Simulation summary

Task: estimate the PBEsol+SOC result for Ag substituting for Ni (Ag_Ni) (next to 4 Mn, 4 Ni and 4 Pt) in Mn₃Co₂Pt₃Ni₄ [No. 99] (25% Ag doping).
Answer: density of states N(E) averaged over approximately EF ± 0.4 eV 1.083 states/eV per atom, net magnetic moment of the simulation cell (spin only) 16.14 μ_B, maximum site-projected spin moment 3.741 μ_B and largest absolute orbital contribution to an atom's magnetic moment 0.057 μ_B

Task: estimate the DFT (r2SCAN) result for the (10-10) face of caesium hexachloroplumbate(IV) (Cs₂PbCl₆) [No. 164] (6.3 Å thick layer).
Answer: EA 4.67 eV

Q: What does DFT (PBEsol) give for CuAgHgSiS₄ [No. 7]?
A: The V/N is 20.2 Å³ per atom.

Q: What does BEEF-vdW give for the (100) face of NaAcPb₂S₄ [No. 139] (8.9 Å thick layer)?
A: The theoretical lowest direct bandgap is 1.280 eV.

Task: estimate the MVS result for a neutral native Nb interstitial (Nbᵢ) in potassium hexachloroniobate(IV) (K₂NbCl₆) [No. 164] (supercell of 27 atoms).
Answer: density of states N(E) averaged over approximately EF ± 0.4 eV 0.570 states/eV per atom

Task: estimate the DFT (PBEsol) result for IrGa₄Al [No. 140].
Answer: C33 237.2 GPa, C44 15.89 GPa and VRH Poisson's ratio 0.363

Task: estimate the DFT (r2SCAN) result for NbV₃Rh₄In₂ [No. 38].
Answer: theoretical energy gap 0.00 eV

Task: estimate the DFT (r2SCAN) result for the (110) face of Hf₃Zn₂ [No. 123] (6.8 Å thick layer).
Answer: density of states N(E) averaged over approximately EF ± 0.2 eV 0.868 states/eV per atom

Task: estimate the DFT (LDA) result for the neutral Mn vacancy (V_Mn) in a sheet of Ca₂MnI₆ (supercell of 36 atoms).
Answer: workfunction 6.27 eV

Task: estimate the DFT (PBEsol) result for a neutral Sb-on-Br antisite in Ca3SbBr3 [Pm-3m] (28-atom cell, from the pure elements).
Answer: formation energy 4.34 eV

Task: estimate the DFT (PBEsol) result for Sc₃Hf₄Zr₄ [No. 71].
Answer: density of states N(E) averaged over approximately EF ± 0.4 eV 1.362 states/eV per atom, GH 37.20 GPa, modulus of elasticity (Hill average) 97.39 GPa, VRH Poisson's ratio 0.309, polycrystalline P-wave velocity 4.034 km/s and transverse wave speed cT in a polycrystalline solid 2.120 km/s

Task: estimate the DFT (PBEsol) result for a (100) film of RhCo₂Pt (approximately 7 Å thick).
Answer: lattice parameter a 3.687 Å, unit-cell edge length b 7.404 Å, average nearest-neighbor distance 2.509 Å and thickness excluding van der Waals radii 5.520 Å

Q: What does DFT (PBEsol) give for the (110) face of Ti₄Ag₃ [No. 139] (8.1 Å thick layer)?
A: The workfunction is 4.02 eV.

Q: What does DFT (PBEsol) give for Rh substituting for Al (Rh_Al) in purple gold (AuAl₂) (1 of 32 replaced) (remark: doubtful)?
A: The substitution energy is 0.89 eV.

Q: What does PBEsol+SOC give for EuAl₂Ge₂ [No. 164]?
A: The density of states N(E) averaged over approximately EF ± 0.4 eV is 1.121 states/eV per atom, the maximum site-projected spin moment is 6.468 μ_B and the largest absolute orbital contribution to an atom's magnetic moment is 0.401 μ_B.

Q: What does hybrid DFT (HSE06) give for the neutral Mg vacancy (V_Mg) (4-fold site) in Mg₆YAg₄ [No. 187] (supercell of 33 atoms)?
A: The density of states N(E) averaged over approximately EF ± 0.4 eV is 0.369 states/eV per atom.

Q: What does r2SCAN+rVV10 give for CaCoSb₂ [No. 129]?
A: The density of states N(E) averaged over approximately EF ± 0.4 eV is 0.536 states/eV per atom, the spin polarization near the Fermi level is -8.69 % and the maximum site-projected spin moment is 1.039 μ_B.

Q: What does vdW-DF-cx give for Lu substituting for Sr in SrS3 [Aea2] (12.5% Lu)?
A: The theoretical largest energy gap near the Fermi level is 0.710 eV and the theoretical occupied-unoccupied gap is 0.000 eV.

Task: estimate the DFT (r2SCAN) result for a neutral Ba vacancy (20-fold site) in Ba3Pt7Sn2 [C2/m] (36-atom cell, from the pure elements).
Answer: formation energy 1.54 eV

Q: What does DFT (r2SCAN) give for ordered Hf₀.₅Ti₁.₅NbN₃ [No. 123]?
A: The density of states N(E) averaged over approximately EF ± 0.4 eV is 0.406 states/eV per atom.

Task: estimate the DFT (r2SCAN) result for the (101) face of Nb₅Ir₄Rh [No. 123] (8.4 Å thick layer).
Answer: workfunction 4.18 eV

Q: What does rMS-RPBEl give for TeAsI [P21/m]?
A: The me* is 0.26 m_e.

Q: What does SevenNet-0+D3(BJ) (machine-learned potential) give for a neutral Li interstitial in Ba2MgF6 [P-3m1] (27-atom cell, from the pure elements)?
A: The formation energy is -0.44 eV.

Task: estimate the DFT (r2SCAN) result for TiMo₂SiC₄ [No. 156].
Answer: formation energy from the elements 0.08 eV/atom

Q: What does DFT (r2SCAN) give for the (100) face of SrCuRhSb₂ [No. 129] (4.5 Å thick layer)?
A: The surface energy γ is 0.64 J m⁻².

Q: What does DFT (r2SCAN) give for Ce substituting for La (Ce_La) in Mg₂LaPd₂ [No. 139] (1 of 5 replaced)?
A: The substitution energy is 0.69 eV.

Q: What does TASK give for the (100) face of Al₃PAs₂ [No. 119] (4.0 Å thick layer)?
A: The EA is 3.14 eV.

Q: What does DFT (PBEsol) give for Mo substituting for Zr (Mo_Zr) (next to 12 Mn and 4 Zr) in Zr₃Mn₈Al [No. 156] (1 of 9 replaced)?
A: The lattice parameter a is 4.784 Å, the unit cell dimension c is 7.930 Å, the mean distance between the dopant and its 16 nearest neighbours is 2.837 Å and the relative change in mean atomic volume is -1.085 %.

Q: What does rev-vdW-DF2 give for the (11-20) surface of CaYPt4Sn2 [P-6m2] (9.0 Å film)?
A: The theoretical energy gap is 0.00 eV.

Q: What does DFT (r2SCAN) give for CsMnCrF6 [P312]?
A: The lattice parameter a is 5.450 Å and the unit cell dimension c is 6.441 Å.

Task: estimate the DFT (r2SCAN) result for neutral antisite Cl on the Cu sublattice (Cl_Cu) in bandylite (H₄CuBO₄Cl) (supercell of 44 atoms) (remark: doubtful).
Answer: net magnetic moment of the simulation cell (spin only) 4 μ_B

Task: estimate the DFT (PBEsol) result for Zr substituting for vanadium (Zr_V) in CsVN₂ [No. 227] (1 of 8 replaced).
Answer: substitution energy 0.66 eV